Task: estimate the r2SCAN ΔSCF on r2SCAN+rVV10 geometries result for a surface Pd atom (bonded to H and 9 Pd; level with the adsorbate-free surface's top heavy atom; one of 3 alike) beside the adsorbed product of the step H2O → OH* + H* (H2O dissociates at a bond to H) on Pd(111) (clean surface) (coverage 0.95 per nm²) (remark: the product may have lower forms).
Answer: core-level Pd 3d5/2 binding energy (from the Fermi level, calibrated to one measured line) 335.07 eV, core-level Pd 3d5/2 binding-energy shift (relative to the substrate's own line) -0.02 eV, initial-state part of the Pd 3d5/2 shift (relative to the substrate's own line) -0.27 eV and final-state (screening) part of the Pd 3d5/2 shift (relative to the substrate's own line) 0.25 eV